CePa<sub>2</sub>O<sub>7</sub> (R-3m, no. 166), element: O, site: O3 by the Bethe-Salpeter equation for an X-ray absorption spectrum (on r2SCAN's bands) (remark: at one of O's 4 sites) → cross-section at the first peak of the O K edge by the Bethe-Salpeter equation 2.00 Mb
Ti<sub>6</sub>ON (P-31c, no. 163) by r2SCAN → volume 13.6 Å³ per atom
BaMn<sub>2</sub>Bi<sub>2</sub> (P-3m1, no. 164), (01-11)-oriented surface by r2SCAN → surface energy 0.63 J/m²
Sc<sub>6</sub>FeAs<sub>2</sub> (P-62m, no. 189) by r2SCAN+rVV10 → shear modulus 31 GPa, Young's modulus 84 GPa